- TaMo2SeS5 (Cm): MACE-MPA-0 (machine-learned potential) (remark: doubtful: it includes the strain energy of another functional's geometry) alloy formation enthalpy from the Cm parent compounds TaMo2Se6 and TaMo2S6 -7.018 meV atom⁻¹